Calculated properties

| crystal | symmetry | system | theory | mean distance from Ge to its 4 nearest neighbours [Å] | mean distance from Si to its 4 nearest neighbours [Å] |
|---|---|---|---|---|---|
| Sn2SiGe | P2/c | 2 + 2 superlattice | r2SCAN meta-GGA | 2.611 | 2.540 |
| ordered Si0.375Ge0.375Sn0.25 | Pm, #6 | 1 + 1 superlattice | r2SCAN meta-GGA | 2.526 | 2.476 |